Calculated properties

crystal; system; functional; remark; harmonic wavenumber of the highest localised defect vibration (host immobilised) [cm-1]; net charge on that F (Bader partitioning) [e]
F interstitial in 3:1:1 (In:Ga:Zn) amorphous In-Ga-Zn oxide; defect charge -1, F in its fluoride (−1) form, bound to In (2.20 Å, 2.25 Å) and Zn (2.26 Å); r2SCAN; a learned potential made the glass; 350; -0.81